DFT results

At the r²SCAN level, the Si vacancy near the interface of a SiO2 layer on 4H-SiC(11-20) (0.7 Å into the 4H-SiC from interface 1, at a site bonded to 3 C + 1 O) (remark: one site in one model; a metastable level in HSE06; the defect moves or rebonds away from this site; includes a wider rearrangement of the stack; its rebonding leaves an atom further out short of a bond; the same calculation in HSE06 missed its lab check) shows a thermodynamic transition level ε(0/-1) relative to the 4H-SiC valence band maximum of 2.33 eV and a thermodynamic transition level ε(-1/-2) relative to the 4H-SiC valence band maximum of 2.53 eV.